Calculated properties

With PET-MAD-S 1.6 (machine-learned potential), we obtain for Au2TlRbI4 (I222, orthorhombic) a lowest Γ-point phonon frequency excluding acoustic modes (imaginary reported as negative) of 22.29 cm⁻¹.

With PBEsol+D3(BJ), we obtain for a Ba-on-K substitution (BaK) (site 2 of 2) in InK2CsCl6 (R3, rhombohedral) (sublattice concentration 1/6) a total magnetization of the cell of 1 μ_B and a maximum atom-resolved spin moment of 0.265 μ_B.

With r2SCAN, we obtain for the (110) surface of Mn3V2Ta (P4/mmm, tetragonal) (8.2 Å thick film) (remark: doubtful) a ⟨d_NN⟩ of 2.521 angstrom, a film thickness measured between the outermost atomic centers of 6.833 angstrom and a minimum distance between any two atoms of 2.502 angstrom.

With LDA, we obtain for RhAg2Cl6 (R-3, rhombohedral) (remark: doubtful: it includes the strain energy of another functional's geometry) a formation enthalpy of -0.7 eV/atom.

With HSE06, we obtain for a N-on-O substitution (NO) (next to 2 Ge and 1 Ti) in TiGeO4 (Pmc2_1, orthorhombic) (sublattice concentration 1/16) (remark: doubtful: it includes the strain energy of another functional's geometry) a substitutional energy of 4.9 eV.

Calculations on Ru2YBP (Cmcm, orthorhombic) with optPBE-vdW yield a formation enthalpy of -0.7 eV/atom.

Calculations on a neutral Fe monovacancy (VFe) in AlFeSi (I4mm, tetragonal) (27 atoms per supercell, pure elements as reference) with PBEsol yield a defect formation enthalpy ΔH_f of 2.1 eV.

Calculations on a Lu-on-Tb substitution (LuTb) in Tb2Ba3O5Cl2 (I4/mmm, tetragonal) (sublattice concentration 1/4) with TASK yield a total magnetization of the cell of 18 μ_B and a maximum atom-resolved spin moment of 5.827 μ_B.